Simulation summary

r²SCAN run on the (42-61) twin boundary in hcp Ru (remark: not checked against measurements) finished: ideal work of separation = 5.04 J/m^2
RPBE run on Σ21 (4-21)[11-2] symmetric tilt grain boundary in CsCl-type RuAl (remark: not checked against measurements) finished: ideal work of separation = 3.19 J/m^2
GGA-PBEsol run on Σ97 (978)[11-2] symmetric tilt grain boundary in bcc W (remark: not checked against measurements) finished: ideal work of separation = 5.28 J/m^2
RPBE run on WSi2 (C11b), (118)[1-10] symmetric tilt grain boundary (remark: not checked against measurements) finished: ideal work of separation = 2.70 J/m^2
RPBE run on Σ9 (114)[1-10] symmetrical tilt grain boundary of face-centred cubic Ir (remark: not checked against measurements; a lower structure may exist; the work of separation may be too high; may not be converged) finished: ideal work of separation = 3.98 J/m^2
r²SCAN run on the Σ25 (534)[11-2] symmetric tilt grain boundary in fcc Rh (remark: not checked against measurements) finished: ideal work of separation = 3.72 J/m^2
RPBE run on [1-10] symmetric tilt boundary Σ83 (119) in face-centred cubic aluminum (remark: not checked against measurements) finished: ideal work of separation = 1.35 J/m^2
r²SCAN run on (031) twin interface in monoclinic HfO2 (remark: not checked against measurements; the cut leaves faces that lie above the crystal's plain ones) finished: ideal work of separation = 2.56 J/m^2
RPBE run on the Σ13 (320)[001] symmetric tilt grain boundary in bcc Fe (remark: not checked against measurements; may depend on the cell's size) finished: ideal work of separation = 3.18 J/m^2
GGA-PBEsol run on Σ65 (970)[001] symmetric tilt grain boundary in bcc Mo (remark: not checked against measurements) finished: ideal work of separation = 5.09 J/m^2
GGA-PBEsol run on Al-terminated θ-CuAl2(110)/H/Al2-terminated θ-CuAl2(110) junction with 8.2 H atoms/nm², listed from the bottom up, close-packed rows parallel (remark: the same calculation in r2SCAN missed its lab check; an idealized interface) finished: work of separation at the weakest cut = 1.87 J/m^2
GGA-PBEsol run on Σ73 (981)[-111] symmetric tilt grain boundary in fcc Cu (remark: not checked against measurements; a lower structure may exist; the work of separation may be too high; may not be converged; may depend on the cell's size) finished: ideal work of separation = 3.39 J/m^2
RPBE run on bcc Mo(110) / 7.5 C atoms per nm² / CsCl-type NiAl(110) junction, listed from the bottom up, matched at 9:6 surface cells, strained by up to 2.5%, each crystal's close-packed rows turned from the last one's by 16° (remark: the same calculation in r2SCAN missed its lab check; an idealized interface) finished: work of separation at the weakest cut = 2.65 J/m^2
GGA-PBEsol run on (413) twin boundary in MoSi2 with the C11b structure (remark: not checked against measurements) finished: ideal work of separation = 3.37 J/m^2
r²SCAN run on (201) twin interface in TiSi2 (C54 structure), with a the shortest axis and c the longest (remark: not checked against measurements) finished: ideal work of separation = 2.63 J/m^2
GGA-PBEsol run on the hcp Ru(0001) / 7.2 Cl atoms per nm² / CsCl-type RuAl(110) junction, listed from the bottom up, matched at 15:8 surface cells, strained by up to 2%, close-packed rows parallel (remark: the same calculation in r2SCAN missed its lab check; an idealized interface; the parted faces rebuild; a lower structure may exist) finished: work of separation at the weakest cut = 2.05 J/m^2
HSE run on Σ41 (443)[1-10] symmetric tilt grain boundary in diamond-cubic Si (remark: not checked against measurements) finished: ideal work of separation = 2.85 J/m^2
GGA-PBEsol run on D022 Al3Nb(112) / 7.3 O atoms per nm² / D022 Al3Nb(112) junction, listed from the bottom up, close-packed rows parallel, the two leads aligned (remark: the same calculation in r2SCAN missed its lab check; an idealized interface) finished: work of separation at the weakest cut = 2.00 J/m^2
RPBE run on (314) twinning boundary in β-phase Sn (remark: not checked against measurements; a lower structure may exist; may depend on the cell's size) finished: ideal work of separation = 0.43 J/m^2
r²SCAN run on the Σ5 (210)[001] symmetric tilt grain boundary in CsCl-type RhAl (remark: not checked against measurements) finished: ideal work of separation = 3.05 J/m^2
RPBE run on NiAl(110)/O/NiAl(110) sandwich (CsCl-type NiAl, 15.5 O atoms per nm²), listed from the bottom up, close-packed rows parallel (remark: the same calculation in r2SCAN missed its lab check; an idealized interface; the parted faces rebuild; a lower structure may exist) finished: work of separation at the weakest cut = 1.51 J/m^2
r²SCAN run on Σ = 17 [001](410) symmetrical tilt boundary in NaCl-type ZrN (remark: not checked against measurements) finished: ideal work of separation = 1.66 J/m^2
GGA-PBEsol run on the Σ65 (11 3 0)[001] symmetric tilt grain boundary in bcc Ta (remark: not checked against measurements) finished: ideal work of separation = 4.15 J/m^2
GGA-PBEsol run on Σ59 (7-13)[11-2] symmetric tilt grain boundary in rock-salt TiN (remark: not checked against measurements) finished: ideal work of separation = 2.43 J/m^2
GGA-PBEsol run on the Σ5 (210)[001] symmetric tilt grain boundary in fluorite CoSi2 (remark: not checked against measurements; may include another fault beside the boundary; a lower structure may exist) finished: ideal work of separation = 3.39 J/m^2
GGA-PBEsol run on (22-45)[1-100] STGB in hcp Zr (remark: not checked against measurements; the work of separation may be too high; may not be converged; may depend on the cell's size; the boundary is a wide layer) finished: ideal work of separation = 3.26 J/m^2